IrAsTe in No. 31 was studied in DFT (r2SCAN), where its volume equals 20.7 Å³ per atom.